{"formula": "MgPb2SSe2", "sg": "P-3m1, trigonal", "xc": "DFT-PBEsol", "calculated smallest direct gap [eV]": 0.469}
{"formula": "ordered In0.5Al0.5Sb", "sg": "P3m1, trigonal", "case": "-2.25% biaxial strain in the (0001) plane", "xc": "evGW0@r2SCAN", "calculated smallest direct gap [eV]": 1.256}